Within HSEsol, a two-dimensional crystal of Ga2SeTe2 (fixed Sb2SeTe2 cell) (remark: doubtful: this k-mesh is coarse for a metal) is found to have a work function φ of 5.91 eV.
A sheet of V2MoReS8 (+1.5% uniaxial strain in its plane, at right angles to a shortest lattice vector) was studied in GGA-PBEsol, where its work function φ equals 5.86 eV.
A two-dimensional crystal of titanium vanadium sulfide (TiVS4) was studied in HSE06 (remark: doubtful: this k-mesh is coarse for a metal), where its work function φ equals 5.91 eV.
A two-dimensional crystal of palladium niobium sulfide (PdNb2S6) (biaxial strain ε∥ = -1%) was studied in rev-vdW-DF2, where its work function φ equals 5.82 eV.
Within GGA-PBEsol, a two-dimensional crystal of zirconium tin selenide (ZrSnSe4) is found to have a work function φ of 5.84 eV.
Within GGA-PBEsol, a two-dimensional crystal of tin vanadium sulfide (SnVS4) is found to have a work function φ of 6.04 eV.
A two-dimensional crystal of ordered MoS0.25Se0.25Te1.5 was studied in r²SCAN (remark: doubtful), where its work function φ equals 4.88 eV.
Within GGA-PBEsol, a two-dimensional crystal of ReSeTe (remark: doubtful) is found to have a work function φ of 3.54 eV.
A two-dimensional crystal of vanadium disulfide (biaxial strain ε∥ = +1.2%) was studied in r²SCAN (remark: doubtful), where its work function φ equals 5.51 eV.
A two-dimensional crystal of NbSeTe was studied in GGA-PBEsol (remark: doubtful), where its work function φ equals 5.28 eV.
Within r²SCAN, a sheet of GaSbSe3 (+3% biaxial strain in its plane) is found to have a work function φ of 4.29 eV.
Within LDA+U, a two-dimensional crystal of vanadium(III) chloride (remark: not the ground state) is found to have a work function φ of 6.39 eV.
Within r²SCAN, a two-dimensional crystal of AlCuPBr (biaxial strain ε∥ = +0.5%) (remark: doubtful) is found to have a work function φ of 4.58 eV.
A two-dimensional crystal of TaWS2Se2 was studied in GGA-PBEsol, where its work function φ equals 5.62 eV.
Within GGA-PBE, a two-dimensional crystal of ordered ZrSnTe1.5Se2.5 is found to have a work function φ of 5.56 eV.
A sheet of NbWS4 was studied in GGA-PBE, where its work function φ equals 5.92 eV.